Calculated properties

PBEsol run on Ga-doped wurtzite Zn0.67Mg0.33O with Ga on 12.5% of cation sites and charge-compensating vacancies on 6.25% of cation sites, σ = 0, Zn23Mg16Ga6O48 SQS (one configuration), homogeneous P reversal, wurtzite → h-BN-like → inverted wurtzite finished: spontaneous polarization (half the charge switched along c) = 73.9 μC/cm²
r²SCAN+rVV10 run on w-AlN:Gd with Gd at 8.33% of cation sites, uniform switching path through layered-hexagonal, (0001) film, ε_biax = +1%, one quasirandom Al44Gd4N48 cell finished: spontaneous polarization (half the charge switched along c) = 122.4 μC/cm², mean travel of the anions relative to the cations = 1.129 Å, effective charge of an anion over its travel = -3.00 e
LDA run on w-Al0.75Sc0.25N:Gd with Gd at 16.7% of cation sites, σ = 0, Al28Sc12Gd8N48 SQS (one configuration), homogeneous P reversal, wurtzite → h-BN-like → inverted wurtzite finished: spontaneous polarization (half the charge switched along c) = 101.3 μC/cm²
r2SCAN run on w-ZnO:Mg with Mg at 25% of cation sites, σ = 0, Zn36Mg12O48 SQS (one configuration), homogeneous P reversal, wurtzite → h-BN-like → inverted wurtzite finished: spontaneous polarization (half the charge switched along c) = 82.9 μC/cm²
LDA run on w-ZnO:Mg with Mg at 66.7% of cation sites, uniform switching path through layered-hexagonal, (0001) film, ε_biax = +1%, one quasirandom Mg32Zn16O48 cell finished: spontaneous polarization (half the charge switched along c) = 74.4 μC/cm²
PBEsol run on wurtzite Al0.75Sc0.25N with Y on 2.08% of the cation sites, stress-free, one quasi-random Al35Sc12YN48 cell, uniform polarization reversal through the layered hexagonal structure finished: spontaneous polarization (half the charge switched along c) = 114.6 μC/cm²
r²SCAN+rVV10 run on wurtzite AlN with Gd on 4.17% of the cation sites, stress-free, one quasi-random Al46Gd2N48 cell, uniform polarization reversal through the layered hexagonal structure finished: spontaneous polarization (half the charge switched along c) = 131.7 μC/cm², mean travel of the anions relative to the cations = 1.180 Å, effective charge of an anion over its travel = -2.97 e
LDA run on w-AlN:B with B at 4.17% of cation sites, σ = 0, Al46B2N48 SQS (one configuration), homogeneous P reversal, wurtzite → h-BN-like → inverted wurtzite finished: spontaneous polarization (half the charge switched along c) = 138.2 μC/cm²